{"compound": "Ge4 Hf1 Si4 Ti2 Zr1", "space_group": "C2", "method": "PET-OMAD-S (machine-learned potential)", "enthalpy of formation [eV atom⁻¹]": -0.57}
{"compound": "Hg1 Se1 Sn1 Te1", "space_group": "R3m", "system": "2D sheet, 1 layer", "method": "PET-MAD-S 1.6 (machine-learned potential)", "remark": "doubtful: it includes the strain energy of another functional's geometry", "enthalpy of formation [eV atom⁻¹]": -0.13}